Simulation summary

| Compound | Symmetry | Method | Formation enthalpy [eV atom⁻¹] |
|---|---|---|---|
| cubic Pa6GaSi | Fm-3m | r2SCAN | -0.2 |
| monoclinic Co2O(PO4) | C2/c | r2SCAN+U | -1.8 |
| orthorhombic Hf3WN6 | I212121 | r2SCAN | -1.5 |
| GeTaO4 | Imma | r2SCAN | -2.4 |
| Th2BeSi | Pmmm | r2SCAN | -0.4 |
| K2Na6Bi2O4Te3 | P-1 | r2SCAN+rVV10 | -1.2 |
| monoclinic Sc2HfN | C2/m | r2SCAN | -1.1 |
| monoclinic Ti2Ru2Si | P21/m | r2SCAN | -0.9 |
| NbCo2As3 | R-3m | r2SCAN+rVV10 | -0.2 |
| ScVWO7 | P213 | r2SCAN | -2.8 |
| tetragonal MgZnS2 | I-42d | r2SCAN | -1.3 |
| Na3Co4Sn13 | Pm-3n | r2SCAN | 0.0 |
| monoclinic NaLi2Ni(CO3)(PO4) | P21 | r2SCAN+U | -2.1 |
| HfTaMoSe6 | C2 | r2SCAN+rVV10 | -1.1 |
| orthorhombic TiMnH | Pmma | r2SCAN | -0.2 |
| GaSi3N5 | C2/m | r2SCAN | -1.0 |
| orthorhombic CaLaIn4 | Imm2 | r2SCAN | -0.6 |
| Li2Mg3VMo6N12 | P-31m | r2SCAN | -1.0 |
| trigonal Mg2SnPBr3 | P-3m1 | r2SCAN+rVV10 | -1.2 |
| orthorhombic MoMn2B4 | Immm | r2SCAN | -0.4 |
| tetragonal Fe2Co | P4/mmm | r2SCAN | -0.2 |
| monoclinic Ta2SiO7 | C2/c | r2SCAN+rVV10 | -3.1 |
| hexagonal RhGa3P2 | P63/mmc | r2SCAN+rVV10 | -0.2 |
| MgCo2O3 | Cmc21 | HSE06 | -1.9 |